crystal & space group & functional & heat of formation [eV atom⁻¹] \\
\hline
Ba$_{2}$Ac$_{2}$Si$_{2}$O$_{9}$ & No. 14 & DFT (r2SCAN) & -3.40 \\